1. In₄P₃N (P-43m): r2SCAN mean lattice thermal conductivity at 300 K 34.05 W/(m K), mean lattice thermal conductivity at 300 K with a single isotope of each element 34.20 W/(m K)